Calculated properties

compound	symmetry	case	functional	remark	result
cubic Sc2O3	Ia-3, cubic	Zr_Sc–Vac_O complex, in its lowest form at each charge	HSE06	the supercell may bias an open shell's anisotropy; its two charges lie on unlike sites or axes; not checked against measurements	defect level E(+1/0) − E_v, hydrostatic strain with ΔV/V₀ = -1.5% 4.888 eV; defect level E(+1/0) − E_v, hydrostatic strain with ΔV/V₀ = +1.5% 4.878 eV; thermodynamic transition level +1/0 above the valence band edge for -2% biaxial strain on (001), in the most stable defect orientation 4.805 eV; thermodynamic transition level +1/0 above the valence band edge for +2% biaxial strain on (001), in the most stable defect orientation 4.790 eV; ε(+1/0) − E_VBM for the lowest-energy orientation under [110] uniaxial stress at -1% strain 4.863 eV; ε(+1/0) − E_VBM for the lowest-energy orientation under [110] uniaxial stress at +1% strain 4.853 eV
α-Al2O3	R-3c, rhombohedral	F_O–Hf_Al complex, in its lowest form at each charge	HSE06	the supercell may bias an open shell's anisotropy; its two charges lie on unlike sites or axes; not checked against measurements	defect level E(+1/0) − E_v, hydrostatic strain with ΔV/V₀ = -1.5% 6.466 eV; defect level E(+1/0) − E_v, hydrostatic strain with ΔV/V₀ = +1.5% 6.252 eV; defect level E(+1/0) − E_v, (001) biaxial strain of +2% 5.711 eV; ε(+1/0) − E_VBM for the lowest-energy orientation under [100] uniaxial stress at -1% strain 6.457 eV; ε(+1/0) − E_VBM for the lowest-energy orientation under [100] uniaxial stress at +1% strain 6.287 eV
β-Ga2O3	-	Be_Ga–Hf_Ga complex, in its lowest form at each charge	HSE06	the supercell may bias an open shell's anisotropy; its two charges lie on unlike sites or axes; not checked against measurements	defect level E(+1/0) − E_v, hydrostatic strain with ΔV/V₀ = -1.5% 0.702 eV; defect level E(+1/0) − E_v, hydrostatic strain with ΔV/V₀ = +1.5% 0.785 eV; defect level E(+1/0) − E_v, (001) biaxial strain of -2% 0.745 eV; defect level E(+1/0) − E_v, (001) biaxial strain of +2% 0.655 eV; thermodynamic transition level ε(+1/0) relative to the valence band maximum, uniaxial stress along [100] giving -1% strain 0.753 eV; thermodynamic transition level ε(+1/0) relative to the valence band maximum, uniaxial stress along [100] giving +1% strain 0.733 eV
4H-SiC	-	F_C–Mg_Si complex, in its lowest form at each charge	HSE06	its two charges lie on unlike sites or axes; not checked against measurements	defect level E(+1/-1) − E_v, hydrostatic strain with ΔV/V₀ = -1.5% 1.917 eV; defect level E(+1/-1) − E_v, hydrostatic strain with ΔV/V₀ = +1.5% 1.891 eV; defect level E(+1/-1) − E_v, (001) biaxial strain of -2% 1.674 eV; defect level E(+1/-1) − E_v, (001) biaxial strain of +2% 1.925 eV; ε(+1/-1) − E_VBM for the lowest-energy orientation under [100] uniaxial stress at -1% strain 1.778 eV; ε(+1/-1) − E_VBM for the lowest-energy orientation under [100] uniaxial stress at +1% strain 1.891 eV
alpha-quartz GeO2	P3121	Al on Ge's site next to a vacancy of O, in its lowest form at each charge	HSE06	the pair may not be bound; the supercell may bias an open shell's anisotropy; not checked against measurements	defect level E(0/-1) − E_v, hydrostatic strain with ΔV/V₀ = -1.5% 3.601 eV; defect level E(0/-1) − E_v, hydrostatic strain with ΔV/V₀ = +1.5% 3.632 eV; defect level E(0/-1) − E_v, (001) biaxial strain of -2% 3.589 eV; defect level E(0/-1) − E_v, (001) biaxial strain of +2% 3.631 eV; ε(0/-1) − E_VBM for the lowest-energy orientation under [100] uniaxial stress at -1% strain 3.635 eV; ε(0/-1) − E_VBM for the lowest-energy orientation under [100] uniaxial stress at +1% strain 3.636 eV
α-quartz SiO2	P3221	vacancy of Si next to interstitial H, in its lowest form at each charge	HSE06	depends on the cell's size; the supercell may bias an open shell's anisotropy; not checked against measurements	defect level E(0/-1) − E_v, hydrostatic strain with ΔV/V₀ = -1.5% 3.516 eV; defect level E(0/-1) − E_v, hydrostatic strain with ΔV/V₀ = +1.5% 3.738 eV; defect level E(0/-1) − E_v, (001) biaxial strain of -2% 3.330 eV; ε(0/-1) − E_VBM for the lowest-energy orientation under [100] uniaxial stress at -1% strain 3.597 eV; ε(0/-1) − E_VBM for the lowest-energy orientation under [100] uniaxial stress at +1% strain 3.697 eV
Si	-	Ga_Si–Ni_i complex, in its lowest form at each charge	HSE06	-	defect level E(0/-1) − E_v, hydrostatic strain with ΔV/V₀ = -1.5% 0.630 eV; defect level E(0/-1) − E_v, hydrostatic strain with ΔV/V₀ = +1.5% 0.695 eV; thermodynamic transition level 0/-1 above the valence band edge for -2% biaxial strain on (001), in the most stable defect orientation 0.560 eV; thermodynamic transition level 0/-1 above the valence band edge for +2% biaxial strain on (001), in the most stable defect orientation 0.568 eV; ε(0/-1) − E_VBM for the lowest-energy orientation under [110] uniaxial stress at -1% strain 0.610 eV; ε(0/-1) − E_VBM for the lowest-energy orientation under [110] uniaxial stress at +1% strain 0.647 eV
monoclinic HfO2	P21/c, monoclinic	S_O–Cu_i complex, in its lowest form at each charge	HSE06	not checked against measurements	defect level E(+1/-1) − E_v, hydrostatic strain with ΔV/V₀ = -1.5% 4.861 eV; defect level E(+1/-1) − E_v, hydrostatic strain with ΔV/V₀ = +1.5% 4.641 eV; defect level E(+1/-1) − E_v, (001) biaxial strain of -2% 4.701 eV; defect level E(+1/-1) − E_v, (001) biaxial strain of +2% 4.805 eV; thermodynamic transition level ε(+1/-1) relative to the valence band maximum, uniaxial stress along [100] giving -1% strain 4.829 eV; thermodynamic transition level ε(+1/-1) relative to the valence band maximum, uniaxial stress along [100] giving +1% strain 4.642 eV
β-Si3N4	P63/m, hexagonal	Al_Si–Si_N complex, in its lowest form at each charge	HSE06	the pair may not be bound; its two charges lie on unlike sites or axes; not checked against measurements	defect level E(0/-2) − E_v, hydrostatic strain with ΔV/V₀ = -1.5% 3.649 eV; defect level E(0/-2) − E_v, hydrostatic strain with ΔV/V₀ = +1.5% 3.751 eV; defect level E(0/-2) − E_v, (001) biaxial strain of -2% 3.225 eV; defect level E(0/-2) − E_v, (001) biaxial strain of +2% 4.163 eV; ε(0/-2) − E_VBM for the lowest-energy orientation under [100] uniaxial stress at -1% strain 3.601 eV; ε(0/-2) − E_VBM for the lowest-energy orientation under [100] uniaxial stress at +1% strain 3.735 eV
monoclinic ZrO2	P21/c	Nb on Zr's site next to Y on Zr's site, in its lowest form at each charge	HSE06	the supercell may bias an open shell's anisotropy; its two charges lie on unlike sites or axes; not checked against measurements	defect level E(0/-1) − E_v, hydrostatic strain with ΔV/V₀ = -1.5% 4.098 eV; defect level E(0/-1) − E_v, hydrostatic strain with ΔV/V₀ = +1.5% 4.033 eV; defect level E(0/-1) − E_v, (001) biaxial strain of -2% 4.258 eV; defect level E(0/-1) − E_v, (001) biaxial strain of +2% 3.917 eV; thermodynamic transition level ε(0/-1) relative to the valence band maximum, uniaxial stress along [100] giving -1% strain 4.106 eV; thermodynamic transition level ε(0/-1) relative to the valence band maximum, uniaxial stress along [100] giving +1% strain 4.005 eV
HfZrO4	Pc	Sr on Hf's site next to Y on Hf's site, an ordered alloy, in its lowest form at each charge	HSE06	the pair may not be bound; its two charges lie on unlike sites or axes; not checked against measurements	defect level E(-1/-3) − E_v, hydrostatic strain with ΔV/V₀ = -1.5% 1.515 eV; defect level E(-1/-3) − E_v, hydrostatic strain with ΔV/V₀ = +1.5% 1.447 eV; defect level E(-1/-3) − E_v, (001) biaxial strain of -2% 1.548 eV; defect level E(-1/-3) − E_v, (001) biaxial strain of +2% 1.419 eV; thermodynamic transition level ε(-1/-3) relative to the valence band maximum, uniaxial stress along [100] giving -1% strain 1.447 eV; thermodynamic transition level ε(-1/-3) relative to the valence band maximum, uniaxial stress along [100] giving +1% strain 1.508 eV
zircon (ZrSiO4)	-	P_Si–Vac_Si complex, in its lowest form at each charge	HSE06	the supercell may bias an open shell's anisotropy; not checked against measurements	defect level E(0/-3) − E_v, hydrostatic strain with ΔV/V₀ = -1.5% 2.670 eV; defect level E(0/-3) − E_v, hydrostatic strain with ΔV/V₀ = +1.5% 2.580 eV; defect level E(0/-3) − E_v, (001) biaxial strain of -2% 2.660 eV; defect level E(0/-3) − E_v, (001) biaxial strain of +2% 2.595 eV; ε(0/-3) − E_VBM for the lowest-energy orientation under [100] uniaxial stress at -1% strain 2.651 eV; ε(0/-3) − E_VBM for the lowest-energy orientation under [100] uniaxial stress at +1% strain 2.637 eV
GaN	-	Fe_Ga–Vac_Ga complex, in its lowest form at each charge	HSE06	the spin is unsure; not checked against measurements	defect level E(+1/0) − E_v, hydrostatic strain with ΔV/V₀ = -1.5% 0.654 eV; defect level E(+1/0) − E_v, hydrostatic strain with ΔV/V₀ = +1.5% 0.773 eV; defect level E(+1/0) − E_v, (001) biaxial strain of +2% 0.730 eV; ε(+1/0) − E_VBM for the lowest-energy orientation under [100] uniaxial stress at -1% strain 0.655 eV; ε(+1/0) − E_VBM for the lowest-energy orientation under [100] uniaxial stress at +1% strain 0.710 eV
ZnO	-	Na_Zn–S_O complex, in its lowest form at each charge	HSE06	the pair may not be bound; its two charges lie on unlike sites or axes; not checked against measurements	defect level E(+1/-1) − E_v, hydrostatic strain with ΔV/V₀ = -1.5% 0.920 eV; defect level E(+1/-1) − E_v, hydrostatic strain with ΔV/V₀ = +1.5% 0.963 eV; defect level E(+1/-1) − E_v, (001) biaxial strain of -2% 0.991 eV; defect level E(+1/-1) − E_v, (001) biaxial strain of +2% 0.916 eV; ε(+1/-1) − E_VBM for the lowest-energy orientation under [100] uniaxial stress at -1% strain 0.961 eV; ε(+1/-1) − E_VBM for the lowest-energy orientation under [100] uniaxial stress at +1% strain 0.941 eV